When a (100)-oriented Sc2SiSe surface [I41/amd] is calculated with r²SCAN+rVV10, the workfunction is 4.18 eV. When a (10-10)-oriented MAX-phase Ti2GaN surface is calculated with r²SCAN, the workfunction is 3.88 eV. We ran r²SCAN on a (112)-oriented MgAu7Al2 surface [I4/mmm] and found that its workfunction is 4.78 eV. We ran r²SCAN on a (111)-oriented SrZnSn2 surface [Cmcm] and found that its workfunction is 3.64 eV. When a (111)-oriented ZrMnPt6 surface [P4/mmm] is calculated with r²SCAN, the workfunction is 4.81 eV. We ran r²SCAN on a (11-1)-oriented ScMo2O6 surface [P21/c] and found that its workfunction is 4.58 eV. We ran r²SCAN on the (10-11) surface of Hf5Si3 [P63/mcm] and found that its workfunction is 3.63 eV. We ran r²SCAN on a (321)-oriented Y12Ni6Pb surface [Im-3] and found that its workfunction is 3.24 eV. When a (10-1)-oriented TiNb2C3 surface [C2/m] is calculated with r²SCAN, the workfunction is 3.63 eV. When the (151) surface of LiPtZn3 [Cmcm] is calculated with r²SCAN, the workfunction is 4.36 eV. When a (31-3)-oriented Fe13Ge2 surface [C2/m] is calculated with r²SCAN, the workfunction is 4.69 eV. When the (001) surface of HoCd4 [Imma] is calculated with r²SCAN, the workfunction is 4.08 eV.